DFT results

Q: What does HSE06 hybrid DFT give for H interstitial (H_i) near the interface, o-HfO$_2$(100) on a-SiO$_2$ (6.1 Å into orthorhombic HfO$_2$ from interface 2, bonded to 1 O in charge state +1 and to 2 Hf in charge state -1) (remark: one site in one model; the H stays a proton, with its electrons on the stack's own atoms; this method missed its lab check)?
A: The isotropic hyperfine coupling constant A$_{iso}$ of the 177Hf nucleus with the most spin density, charge state 0 is 3.2 MHz.